## O vacancy with 2 added H atoms near the amorphous Al₂O₃/amorphous InGa₃Zn₂O₈ interface, 0.4 Å into the amorphous Al2O3 from interface 2
HSE06 results
remark: one site in one model; includes a wider rearrangement of the stack; a lower structure may be missing; not checked against measurements
binding energy (positive if bound) relative to 2 separate atoms of interstitial H 4.1 Å into the amorphous Al2O3 (Fermi level at the CBM of amorphous InGa3Zn2O8): 0.04 eV